Q: What does vdW-DF3-opt2 give for ScZr2Al (P4/mmm)?
A: The density of states N(E) averaged over approximately EF ± 0.4 eV is 0.988 states/eV per atom.

Task: estimate the SG4 result for Si substituting for Al in Sc3Zn8Al (R3m) (1 in 4).
Answer: density of states N(E) averaged over approximately EF ± 0.4 eV 0.611 states/eV per atom

Task: estimate the PBEsol result for a neutral missing lanthanum atom in tetragonal La2Cu3AuAs4 (P-4m2) (40-atom supercell).
Answer: density of states N(E) averaged over approximately EF ± 0.4 eV 0.279 states/eV per atom

Task: estimate the r²SCAN+D3(BJ)-ATM result for hexagonal ZrPd2Sb (P6_3/mmc).
Answer: density of states N(E) averaged over approximately EF ± 0.4 eV 0.512 states/eV per atom

Task: estimate the r2SCAN result for monoclinic IrPt2PdSi4 (Pm).
Answer: density of states N(E) averaged over approximately EF ± 0.4 eV 0.221 states/eV per atom

Task: estimate the optB88-vdW result for monoclinic SrIrZnO5 (C2/c).
Answer: density of states N(E) averaged over approximately EF ± 0.4 eV 0.613 states/eV per atom, spin polarization ratio near the Fermi energy -5.16 % and max. atomic spin moment ms 0.701 μ_B

Q: What does HSE06 give for cadmium substituting for aluminum in monoclinic Pd3Ag2Al (C2/m) (on 1 of 6 sublattice sites)?
A: The density of states N(E) averaged over approximately EF ± 0.4 eV is 0.209 states/eV per atom.

Q: What does PBEsol give for Rh substituting for Ir (site 2 of 3) in W2Ir5Pt (Amm2) (1 in 20)?
A: The density of states N(E) averaged over approximately EF ± 0.4 eV is 0.660 states/eV per atom.